Simulation summary

Ta3NbC4 [Pm-3m] | PBEsol | energy of formation -0.7 eV per atom
InBN2 [#115] | PBEsol (remark: doubtful) | static permittivity 18
WTa [#129], superlattice, 4/4 stacking | r²SCAN | density of states within about 0.4 eV of the Fermi level 0.645 states/eV per atom
NaCl-type strontium oxide | PBEsol | elastic constant C44 53.95 GPa | Poisson's ratio (Hill average) 0.238 | longitudinal speed of sound in a polycrystal 5.835 km/s | transverse speed of sound in a polycrystal 3.420 km/s | elastic Debye temperature 439.7 K [measured: C44 55.87 GPa (rock salt, 298 K), Poisson's ratio 0.21, longitudinal speed of sound 5.674 km/s (rock salt, single crystal, 300 K, Hill average from single-crystal constants, ultrasonic pulse), transverse speed of sound 3.49 km/s (240 K, Hill average of single-crystal elastic constants), Debye temperature 446 K (rock salt, calorimetric, from very high temperature heat capacity)]
scheelite-type strontium molybdate | PBEsol | lattice constant a 5.390 Å | lattice constant c 11.91 Å | density 4.754 g/cm³ | mean distance to the nearest neighbour 1.908 Å [measured: a = 5.394, c = 12.02 Å (tetragonal), density 4.662 g/cm³ (scheelite)]
PtRhCu2 [#139] | SevenNet-l3i5 (machine-learned potential) (remark: doubtful: it relaxed to a cell whose proportions differ from the given one's by over 8%) | energy of formation 0.0 eV per atom
Sr3CaTe4 [Pm-3m] | PET-OMAD-S (machine-learned potential) | shear modulus (Hill average) 21.60 GPa | Young's modulus (Hill average) 53.61 GPa | highest zone-centre vibration of the computed cell 137.2 cm⁻¹ | energy of mixing from SrTe and CaTe in the Fm-3m structure 13.14 meV/atom | Poisson's ratio (Hill average) 0.241 | longitudinal speed of sound in a polycrystal 3.614 km/s
TiSi2C3 [#156], +0.75% isotropic strain within the (0001) plane | PBEsol (remark: without LO-TO splitting) | top optical phonon 810 cm⁻¹